Computed values

Task: estimate the r2SCAN result for the (001) surface of BaCuSi in P213 (9.8 Å film).
Answer: theoretical band gap E_g 0.00 eV

Task: estimate the r2SCAN result for a Si-on-Cu substitution (SiCu) in stannite SnZnCu₂Se₄ (doped with 12.5% silicon).
Answer: unit-cell parameter a 5.789 Å, c-axis length 11.39 Å, average distance from the impurity site to the 4 nearest atoms 2.329 Å and change in cell volume per atom 3.188 %

Q: What does PBEsol give for a Ge-on-Sb substitution (GeSb) (5-fold site) in a sheet of InSb₂S₄F (1 in every 8 substituted)?
A: The substitutional energy is 0.54 eV.

Q: What does r2SCAN give for a S-on-Se substitution (SSe) (site 2 of 2) in AlInSe₂ in Cc (1 in every 16 substituted)?
A: The substitutional energy is -0.38 eV.

Q: What does PBEsol give for a neutral Se antisite on the Ag site (SeAg) in a sheet of AgSeO₃ (20-site supercell)?
A: The DOS near E_F (about ±0.4 eV) is 0.213 states/eV per atom.

Task: estimate the HISS result for a neutral Ge vacancy (VGe) (site 2 of 3) in Ni₃CuY₂Ge₄ in P4̄m2 (30-site supercell).
Answer: DOS near E_F (about ±0.4 eV) 0.344 states/eV per atom

Task: estimate the HSE06 result for W₂V₂TaSi₁₀ in I4/mmm.
Answer: formation energy -0.42 eV per atom

Task: estimate the rev-vdW-DF2 result for a Bi₂SrO₆(101̄1) slab in P6₃/mcm (8.8 Å thick).
Answer: valence band maximum below the vacuum level 7.49 eV

Task: estimate the LDA result for TeSeO₄ in C222₁ (remark: doubtful: it includes the strain energy of another functional's geometry).
Answer: energy of mixing ΔE_mix (reference states: TeO₂ and SeO₂, both in space group P41212) 7.181 meV atom⁻¹

Q: What does HSE06 give for Au substituting for Ag (site 1 of 2) in BeAg2SiTe4 in I-4 (1 in 16)?
A: The substitutional energy is 0.33 eV.

Task: estimate the PBEsol+DMFT result for KCoCl3 in P63/mmc.
Answer: theoretical band gap E_g 4.64 eV

Q: What does r2SCAN+rVV10 give for an AlAgMg₂S₄(100) slab in I4̄2m (8.5 Å thick)?
A: The valence band maximum below the vacuum level is 6.50 eV.

Task: estimate the HSE06 result for a neutral interstitial F atom (Fᵢ) in AlGa₅As₃Sb₃ in Cm (36-site supercell).
Answer: theoretical largest energy gap near the Fermi level 0.890 eV and theoretical energy separation between the highest filled and lowest empty states 0.000 eV

Task: estimate the r2SCAN+D3(BJ) result for a 2D slab of Zr₃S₂Se₄ in C2/m (2 layers thick).
Answer: electron affinity 5.22 eV

Task: estimate the MACE-MPA-0 (machine-learned potential) result for a neutral Se antisite on the Ag site (Se_Ag) in VAg₃Se₄ in P4̄3m (pure-element reservoirs, 32-atom supercell).
Answer: formation energy E_f 0.94 eV

Q: What does r2SCAN give for Sr₅Si₂As in I4/mcm?
A: The unit-cell parameter a is 8.136 Å and the c-axis length is 15.31 Å.

Q: What does HSE06 give for the (110) surface of Sc4RuAg3 in P4/mmm (6.9 Å film)?
A: The theoretical band gap E_g is 0.00 eV.

Q: What does PET-OMat-S (machine-learned potential) give for CdCrO₆I in P312 (remark: not the ground state)?
A: The bulk elastic modulus is 107 GPa.

Q: What does M06-2X give for a N-on-O substitution (NO) (site 2 of 3) in Zn₃HgO₄ in Pmn2₁ (1 in every 16 substituted)?
A: The theoretical largest energy gap near the Fermi level is 4.333 eV, the theoretical energy separation between the highest filled and lowest empty states is 4.333 eV, the net spin magnetic moment per cell is 1 Bohr magnetons and the largest local magnetic moment (spin contribution) is 0.527 Bohr magnetons.

Q: What does HSE06 give for Ga₂Rh₂Sr in P4/nmm (remark: doubtful: it includes the strain energy of another functional's geometry)?
A: The formation energy is -0.80 eV per atom.

Task: estimate the MS1 result for FrRbK2Br4 in P2/m.
Answer: theoretical band gap E_g 4.85 eV

Q: What does PBEsol give for RbNaCuSb in P21/m?
A: The avg. distance from Sb to its 2 NNs is 2.491 Å.

Q: What does HSE06 give for a 2D slab of SnTaZr₂Se₈?
A: The DOS near E_F (about ±0.4 eV) is 0.181 states/eV per atom.

Q: What does HSE06 give for a thin (110)-oriented layer of ZnRhHf₂ (approximately 9 Å thick, with Cu on the outermost Rh sites)?
A: The DOS near E_F (about ±0.2 eV) is 0.714 states/eV per atom.

Task: estimate the HSE06 result for a Zn₂Be₂MgS₅(112̄0) slab in R3m (5.5 Å thick).
Answer: surface energy σ 0.47 J/m^2

Q: What does rSCAN give for a P-on-O substitution (PO) (next to 1 W) in h-WO₃ in P6₃/mcm (1 in every 18 substituted) (remark: doubtful: it includes the strain energy of another functional's geometry)?
A: The substitutional energy is 5.66 eV.

Q: What does HSE06 give for a NiZrGe(112̄0) slab in P6₃mc (6.1 Å thick)?
A: The theoretical band gap E_g is 0.00 eV.

Task: estimate the HSE06 result for a neutral Ge antisite on the Co site (GeCo) (site 2 of 2) in CoGeO₃ in C2/c (pure-element reservoirs, 40-atom supercell).
Answer: formation energy E_f 2.27 eV

Q: What does PBE0 give for a Mn-on-Cu substitution (MnCu) (site 2 of 2) in TiCu₂Rb₂Te₄ in C222 (1 in every 8 substituted) (remark: doubtful)?
A: The theoretical largest energy gap near the Fermi level is 0.981 eV.

Task: estimate the WC result for a Cd-on-Ca substitution (CdCa) in Zn₄PdCa₂Si₃ in P4̄m2 (1 in every 8 substituted) (remark: doubtful: it includes the strain energy of another functional's geometry).
Answer: substitutional energy 2.46 eV

Q: What does r2SCAN give for GaInNi₄Zr₂ in P3̄m1?
A: The formation energy is -0.50 eV per atom.

Task: estimate the LDA result for SnCuSb in P3m1.
Answer: volume per atom 21.9 A^3/atom